- hexagonal InOY3 (P63/mmc, no. 194): hybrid DFT (HSE06) formation energy from the elements -1.47 eV atom⁻¹
- Hf2TaTe6 (C2/m): DFT (LDA) (remark: doubtful: it includes the strain energy of another functional's geometry) formation energy from the elements -0.59 eV atom⁻¹
- hexagonal B6Hf2Nb (P6/mmm, no. 191): BLYP formation energy from the elements -0.78 eV atom⁻¹
- tetragonal Au4CeZn2 (I4/mmm, no. 139): DFT-PBEsol formation energy from the elements -0.48 eV atom⁻¹
- tetragonal InSe4Y5 (I4/m, no. 87): BLYP (remark: doubtful: it includes the strain energy of another functional's geometry) formation energy from the elements -1.52 eV atom⁻¹
- Fe2Co3PdPt (Cm): DFT (r2SCAN) (remark: doubtful: it includes the strain energy of another functional's geometry) formation energy from the elements -0.04 eV atom⁻¹
- orthorhombic B4La2Rh5 (Fmmm, no. 69): MACE-MPA-0 (machine-learned potential) formation energy from the elements -0.71 eV atom⁻¹
- triclinic AsNbO4 (P-1, no. 2), 2D sheet, 1L: rVV10 formation energy from the elements -2.11 eV atom⁻¹
- monoclinic CdNaS3Sb (C2/c, no. 15): DFT-PBEsol formation energy from the elements -0.67 eV atom⁻¹
- trigonal ordered Sr0.5Ca2.5Zn2Ga (P3m1, no. 156): DFT (r2SCAN) formation energy from the elements -0.30 eV atom⁻¹
- Ti2V2Si3 (C2/m): DFT-PBEsol formation energy from the elements -0.50 eV atom⁻¹
- monoclinic Cr2Nb2TiV2 (C2/m, no. 12): MACE-MPA-0 (machine-learned potential) formation energy from the elements 0.04 eV atom⁻¹
- rhombohedral Cl6Li2RbY (R-3, no. 148): r2SCAN+rVV10 formation energy from the elements -2.40 eV atom⁻¹
- tetragonal LaPd4Sn2 (I4/mcm, no. 140): PET-OMat-S (machine-learned potential) formation energy from the elements -0.74 eV atom⁻¹
- rhombohedral Al7As3P4 (R3, no. 146): DFT-PBEsol formation energy from the elements -0.51 eV atom⁻¹
- La2CoMnO6 (R-3): DFT-PBEsol formation energy from the elements -2.54 eV atom⁻¹